DFT results

At the r2SCAN shifted to the HSE06 gap level, SrSnSi3O9 in P-6c2 shows an ordinary index n_o at 589 nm (E ⊥ c) of 1.64 and a n_c(589 nm) of 1.62. According to r2SCAN+rVV10 shifted to the HSE06 gap, Ba₂PaS₆Sc in P2₁/c has a threshold energy for direct absorption of 1 per micrometer of 3.12 eV, a calculated offset of the absorption onset above the band gap of 0.25 eV, a threshold energy for direct absorption of 10 per micrometer of 3.21 eV, a linear absorption coefficient (direct transitions, 589 nm) of 0.00 per μm and a maximum theoretical PV efficiency for a 0.5-micrometer-thick absorber (direct absorption only) of 3.2 %. At the DFT (r2SCAN) level, AuBaCu₅P₂ in P4/mmm shows an average Ba Bader charge of 1.36 e, an average Cu Bader charge of 0.23 e, an average Au Bader charge of -0.62 e and an average P Bader charge of -0.95 e. According to r2SCAN+SOC, Mn2FeSi in F-43m has a spin-only magnetisation of 0.52 T. At the r2SCAN+rVV10 level, Rb3Hg2Br5Cl2 in I4/mmm shows a calculated min. direct gap of 1.34 eV and a calculated band gap in the presence of spin-orbit coupling of 0.24 eV. At the r2SCAN+rVV10 level, AgScSe₄U in Imma shows a m*_DOS (electrons) of 7.0 m₀, an effective density of states in the conduction band at 300 K of 4.7e+20 cm⁻³, a ΔE to next CB (same spin) of 0.00 eV, an effective mass of holes of 1.8 m₀, a DOS effective mass m*_DOS (holes) of 2.2 m₀ and an effective valence band density of states (300 K) of 8e+19 cm⁻³. According to DFT (r2SCAN), Nb₄S₂Se₂Ta in C2/m has a real part of the relative permittivity at 633 nm of 2.3 and an absorptive part ε_2 of the complex permittivity for 633 nm light of 20. At the DFT (r2SCAN) level, Hf₄Rh₇Si₆ in Im-3m shows a bulk elastic modulus of 208 GPa. At the DFT (r2SCAN) level, CoGaLa₃ in C2/m shows a R(450 nm) of 57 %, a R(550 nm) of 57 %, a R(633 nm) of 57 % and a R(650 nm) of 57 %. At the DFT (r2SCAN) level, Au₂Ba₈Rh₃ in C2/m shows a DOS at E_F with SOC of 0.54 per eV per atom. According to DFT (r2SCAN), Hf2ZrAu in P4/mmm has an average Hf Bader charge of 0.48 e, an average Zr Bader charge of 0.58 e and an average Au Bader charge of -1.54 e. According to r2SCAN+U, F₆FeGaK in C2/c has a m*_DOS (electrons) of 0.38 m₀, an effective density of states in the conduction band at 300 K of 5.9e+18 cm⁻³, a ΔE to next CB (same spin) of 0.76 eV, an energy separation to the opposite-spin conduction band minimum of 0.12 eV, a DOS effective mass m*_DOS (holes) of 27 m₀ and an effective valence band density of states (300 K) of 3.6e+21 cm⁻³.